DFT results

PBEsol gives the Vac_Al⁰ defect in Ti3MoAl2 [P-3m1, no. 164] (supercell size: 54 atoms, reference: pure elements) a defect formation enthalpy ΔH_f of 2.65 eV. MS-B86bl gives the Cu_i⁰ defect in CsKMg2Sb2 [P4mm, no. 99] (calculated in a cell of 24 atoms) a net magnetic moment of the simulation cell (spin only) of 1.001 μ_B and a maximum local spin moment of 0.119 μ_B.